DFT results

Task: estimate the HSE06@PBE result for a sheet of PbI2.
Answer: theoretical electronic band gap 3.19 eV

Q: What does HSE06+D3(BJ) give for WMo2S6 (P-6m2)?
A: The theoretical electronic band gap is 1.44 eV.